Task: estimate the DFT (PBEsol) result for perovskite-type SrTiO$_3$ incorporating 1 Ga on the Ti sublattice and 1 H in the interstices per 4 formula units (lowest-energy config. found, stress = 0, SG Pm, pseudocubic a ≤ b ≤ c, single domain, 0 K, const. strain) (remark: the same calculation in r2SCAN+rVV10 missed its lab check; the cell is polar, so this may be a frozen ferroelectric's response; omits the quantum motion that keeps real SrTiO3 non-polar).
Answer: ε$_r$ along b between E = −1 and +1 MV/cm 116, change in polarization along b on applying 1 MV/cm 10.14 μC cm⁻² and ESD at 1 MV/cm along b 3.61 J/cm³

Task: estimate the optB88-vdW//rev-vdW-DF2 result for the reaction Mo(C6H6)2* → Mo(cyclo[CCHCHCHCHCH])(C6H6)* + H* on Mo(110) precovered with 9.1 NH per nm² (in-plane cell area 1.75 nm²) (remark: the same calculation in rev-vdW-DF2 missed its lab check on clean surfaces' barriers; the barrier may be too high, as the path starts above the reactants' lowest state; the layer rearranges into a higher form than its reference, and a lower one may exist).
Answer: difference in gas-referenced transition-state energy between the covered and clean surfaces (covered − clean) 0.84 eV

Task: estimate the DFT (r2SCAN) result for a Si dangling bond (backed by three O) near the interface of SiO2 on Si(001) (model 3) (3.6 Å into the amorphous SiO2 from interface 2, total charge 0, reaction: Si-H + H′2 → Si-H′ + HH′) (remark: one path at one site in one model; only H's modes are counted; the same calculation in HSE06 missed its lab check).
Answer: ZPE correction to E$_a$,fwd with ordinary hydrogen (protium) -0.015 eV, zero-point energy correction to the forward activation energy, with deuterium -0.010 eV, ΔZPE of the reverse barrier with hydrogen 0.055 eV, ΔE$_{ZPE}$,rev (D) 0.039 eV, zero-point energy contribution to ΔE of reaction, with hydrogen -0.069 eV and reaction-energy shift from zero-point motion for ²H -0.049 eV

Task: estimate the RPBE//rev-vdW-DF2 result for an adlayer of Cp on Si-terminated CoSi2(111) (1.12 nm² cell) (remark: not checked against measurements; lies above a mixture of thinner and denser layers in rev-vdW-DF2; the thin slab's top layer has slid).
Answer: E$_f$ per adsorbate at 4.5 nm⁻² (average, referenced to CH$_4$(g) and H$_2$(g)) 7.62 eV